First-principles data

CaEuFe₄Si₄ (Cmmm) ((010)-plane biaxial strain: -1%) was studied in PBEsol+SOC, where its density of states within about 0.2 eV of the Fermi level equals 1.315 states/eV per atom, its largest spin moment on one atom equals 6.311 μB and its largest orbital moment on one atom, in size equals 0.532 μB.
Within HSE06+D3, XeF₄ (I4/m) (under 4 GPa) is found to have a lowest optical phonon at the zone centre (negative if imaginary) of 174.5 cm⁻¹.
Al₄BN₄As (R3m) was studied in r²SCAN+rVV10, where its volume equals 11.7 Å³ per atom.
Al₅InSb₂As₄ (P3m1) was studied in PET-OMat-S+D3(BJ) (machine-learned potential) (remark: without LO-TO splitting), where its highest zone-center phonon equals 372 cm⁻¹.
Within r2SCAN, WO₃ (P-42₁m) (+4.5% [110]/[001] shear strain) (remark: doubtful) is found to have a hole mass (harmonic mean over directions) of 1.658 m_e.
SiS₂ (P6₃22) was studied in r²SCAN+D3(BJ), where its formation energy equals -0.51 eV per atom. Experiment gives SiS2 (Ibam) a formation enthalpy of -250.6 kJ/mol (298 K).
InGaAl2BAs5 (Cm) was studied in r2SCAN, where its hole mass (harmonic mean over directions) equals 0.345 m_e.
Sn7SSe4Te2 (R-3m) was studied in PBEsol, where its volume equals 27.2 Å³ per atom.
CuCo₂Al₃ (I4/mmm) (+4.5% [100]/[001] shear strain) was studied in r2SCAN, where its density of states within about 0.4 eV of the Fermi level equals 0.472 states/eV per atom, its energy relative to the unstrained cell equals 10.75 meV/atom and its shear stress equals 6.455 GPa.
Ca₂CdCuO₄ (Cmmm) was studied in PBEsol, where its reflectance at 589 nm equals 20.99 %, its refractive index at 589 nm equals 1.883, its refractive index at 193 nm equals 1.973 and its extinction coefficient at 193 nm equals 0.962.
Pd₂Au₃In₂ (C2/m) was studied in HSE06, where its elastic Debye temperature equals 189.9 K.
Within HSE06, SnWS₄ (R3m) (remark: doubtful: it includes the strain energy of another functional's geometry) is found to have a formation energy of -0.47 eV per atom.